Task: estimate the RPBE on rescaled r²SCAN geometries result for Cl bound to the N vacancy in dititanium nitride in P4₂/mnm (remark: not checked against measurements; the lowest interstitial has a host atom off its site, which may take a high barrier to reach; in the undisturbed crystal it would dissolve less, bind to vacancies more strongly and perhaps move faster).
Answer: common logarithm of the vacancy content per matrix atom that puts half of the Cl in Cl–vacancy complexes at 100 °C -24.7, common logarithm of the vacancy content per matrix atom that puts half of the Cl in Cl–vacancy complexes at 400 °C -13.5 and common logarithm of the vacancy content per matrix atom that puts half of the Cl in Cl–vacancy complexes at 800 °C -8.2

Task: estimate the PBEsol on rescaled r²SCAN geometries result for Cl trapped at a vacancy of Ti in RuTi in Pm-3m (remark: not checked against measurements).
Answer: common logarithm of the vacancy content per matrix atom that puts half of the Cl in Cl–vacancy complexes at 100 °C -57.9, common logarithm of the vacancy content per matrix atom that puts half of the Cl in Cl–vacancy complexes at 400 °C -32.8 and common logarithm of the vacancy content per matrix atom that puts half of the Cl in Cl–vacancy complexes at 800 °C -21.2

Q: What does RPBE on rescaled r²SCAN geometries give for Cl bound to the Ti vacancy in titanium diboride in P6/mmm (remark: not checked against measurements)?
A: The common logarithm of the vacancy content per matrix atom that puts half of the Cl in Cl–vacancy complexes at 100 °C is -89.9, the common logarithm of the vacancy content per matrix atom that puts half of the Cl in Cl–vacancy complexes at 400 °C is -50.5 and the common logarithm of the vacancy content per matrix atom that puts half of the Cl in Cl–vacancy complexes at 800 °C is -32.2.

Q: What does PBEsol on rescaled r²SCAN geometries give for Cl bound to the Al vacancy in vanadium aluminum carbide in P6₃/mmc (remark: not checked against measurements)?
A: The common logarithm of the vacancy content per matrix atom that puts half of the Cl in Cl–vacancy complexes at 100 °C is -54.7, the common logarithm of the vacancy content per matrix atom that puts half of the Cl in Cl–vacancy complexes at 400 °C is -30.8 and the common logarithm of the vacancy content per matrix atom that puts half of the Cl in Cl–vacancy complexes at 800 °C is -19.7.